DFT results

## CrMgKTe3 (space group #11)
r2SCAN+rVV10 results
average volume per atom: 30.5 Å³/atom

## NpMnKO6 (space group #149)
r2SCAN+U results
Mn magnetic moment: 2.57 μ_B
Np magnetic moment: 0.11 μ_B

## ZnCu2B2O6 (space group #14)
r2SCAN meta-GGA results
enthalpy of formation: -1.73 eV per atom

## Ga4Cu2RhSr (space group #166)
r2SCAN meta-GGA results
unscreened plasma frequency: 5.06 eV
vF,rms: 7.44 ×10⁵ m/s
figure of merit ρ0λ: 14.7 ×10⁻¹⁶ Ω m²
min. plasma freq.: 1.07 eV
largest principal value of ωp: 6.15 eV
product of resistivity and electron mean free path along the most favourable axis: 10.0 ×10⁻¹⁶ Ω m²